Calculated properties

monoclinic ZrO2(001) [P2_1/c], 7.8 Å thick | PBE (remark: doubtful: it includes the strain energy of another functional's geometry) | γ_surf: 1.13 J m-2 [expt.: ZrO2 (monoclinic, P21/c): mean surface energy = 1.9 J/m² (surface enthalpy, derived from calorimetric data)]